Q: What does r2SCAN+rVV10 give for Ca2CuZn2P3 (No. 156)?
A: The ρ is 4.10 g/cc, the formation energy ΔEcp relative to the most competing phases is 20 meV/atom and the cohesive energy Ec is 3.71 eV per atom.

Task: estimate the r2SCAN+U result for alpha-Cr2O3.
Answer: ρ 5.20 g/cc and formation energy ΔEcp relative to the most competing phases -156 meV/atom
When Cr2O3 (R-3c) is measured, the density is 5.18 g/cm³.

Task: estimate the r2SCAN+rVV10 result for KNi2AlO6 (Cm).
Answer: ρ 3.64 g/cc, formation energy ΔEcp relative to the most competing phases 8 meV/atom and cohesive energy Ec 4.94 eV per atom

Task: estimate the r2SCAN+rVV10 result for Na2NiF4 (Cmmm).
Answer: ρ 3.27 g/cc, formation energy ΔEcp relative to the most competing phases 33 meV/atom and cohesive energy Ec 4.21 eV per atom

Q: What does r2SCAN give for V3Mo3Ge2 (No. 155)?
A: The ρ is 8.64 g/cc, the cohesive energy Ec is 5.19 eV per atom and the density of states at the Fermi energy is 0.39 per eV per atom.

Task: estimate the r2SCAN result for BaZnSn (No. 194).
Answer: ρ 5.61 g/cc, formation energy ΔEcp relative to the most competing phases -27 meV/atom, cohesive energy Ec 2.89 eV per atom and density of states at the Fermi energy 0.16 per eV per atom

Q: What does PBE give for TlCrS2 (No. 8)?
A: The ρ is 5.96 g/cc, the formation energy ΔEcp relative to the most competing phases is 27 meV/atom and the cohesive energy Ec is 3.65 eV per atom.

Task: estimate the PBE result for CsCuS2 (No. 63).
Answer: ρ 3.08 g/cc, formation energy ΔEcp relative to the most competing phases 48 meV/atom and cohesive energy Ec 3.18 eV per atom

Q: What does r2SCAN+rVV10 give for Ti2OI2 (No. 139)?
A: The ρ is 5.09 g/cc, the formation energy ΔEcp relative to the most competing phases is 167 meV/atom, the cohesive energy Ec is 4.65 eV per atom and the density of states at the Fermi energy is 0.28 per eV per atom.

Q: What does PBE give for Cs6Te2S (No. 71)?
A: The ρ is 3.60 g/cc, the formation energy ΔEcp relative to the most competing phases is 11 meV/atom and the cohesive energy Ec is 2.38 eV per atom.

Task: estimate the r2SCAN+rVV10 result for Zn3PBr3 (No. 6).
Answer: ρ 4.35 g/cc, formation energy ΔEcp relative to the most competing phases -13 meV/atom and cohesive energy Ec 2.62 eV per atom

Task: estimate the r2SCAN+rVV10 result for AgHgSCl (No. 55).
Answer: ρ 6.49 g/cc, formation energy ΔEcp relative to the most competing phases -21 meV/atom and cohesive energy Ec 2.56 eV per atom

Q: What does r2SCAN give for CaFe6Ga6 (No. 71)?
A: The ρ is 7.03 g/cc, the cohesive energy Ec is 3.82 eV per atom and the density of states at the Fermi energy is 0.537 per eV per atom.

Q: What does PBE give for Zn3(SO4)S2 (No. 4)?
A: The ρ is 3.73 g/cc, the formation energy ΔEcp relative to the most competing phases is 60 meV/atom and the cohesive energy Ec is 3.61 eV per atom.

Task: estimate the r2SCAN+rVV10 result for TlReO4 (C2/m).
Answer: ρ 7.36 g/cc and cohesive energy Ec 5.27 eV per atom
Experimentally, TlReO4 (phase not stated) has a density of 6.89 g/cm³.

Task: estimate the r2SCAN result for NaGaSn2S6 (No. 122).
Answer: ρ 3.18 g/cc, formation energy ΔEcp relative to the most competing phases 52 meV/atom and cohesive energy Ec 3.51 eV per atom

Q: What does r2SCAN+rVV10 give for LaCI (No. 12)?
A: The ρ is 5.44 g/cc, the cohesive energy Ec is 5.57 eV per atom and the density of states at the Fermi energy is 0.32 per eV per atom.

Q: What does r2SCAN give for BPO4 (P2/c)?
A: The ρ is 3.00 g/cc, the formation energy ΔEcp relative to the most competing phases is 28 meV/atom and the cohesive energy Ec is 5.94 eV per atom.
In the lab, BPO4 (high-cristobalite type, I-4) shows a density of 2.802 g/cm³ (X-ray density).

Task: estimate the r2SCAN+rVV10 result for BaPbF4 (No. 129).
Answer: ρ 6.86 g/cc and cohesive energy Ec 4.85 eV per atom

Task: estimate the r2SCAN result for Ni2Be5 (No. 191).
Answer: ρ 4.58 g/cc, formation energy ΔEcp relative to the most competing phases 130 meV/atom, cohesive energy Ec 4.24 eV per atom and density of states at the Fermi energy 0.43 per eV per atom

Task: estimate the r2SCAN result for LaMoAsH (No. 129).
Answer: ρ 7.21 g/cc, cohesive energy Ec 4.45 eV per atom and density of states at the Fermi energy 0.487 per eV per atom

Task: estimate the r2SCAN result for Tl4WO5 (Cc).
Answer: ρ 7.38 g/cc and cohesive energy Ec 4.45 eV per atom

Task: estimate the r2SCAN+rVV10 result for K3Au3P2 (R-3m).
Answer: ρ 6.16 g/cc, formation energy ΔEcp relative to the most competing phases -42 meV/atom and cohesive energy Ec 3.20 eV per atom

Task: estimate the rev-vdW-DF2 result for GaOCl (No. 58).
Answer: ρ 3.57 g/cc and formation energy ΔEcp relative to the most competing phases 55 meV/atom